compound  system  method  remark  ¹¹⁵In C_Q [MHz]  quadrupole asymmetry parameter η
InGaZnO4 in the amorphous state  In atom (neighbours O at 2.11, 2.12, 2.16, 2.18, 2.30 and 2.41 Å; nearest metal Ga at 3.00 Å; 2.46 Å from the defect) at interstitial H (charge +1; as a hydroxyl; nearest metals Zn at 2.3 Å, Zn at 2.5 Å, In at 2.5 Å, In at 2.6 Å and In at 2.8 Å)  HSE06 on r2SCAN geometries  such values missed their lab check, which had only other elements; a learned potential made the glass  -221  0.33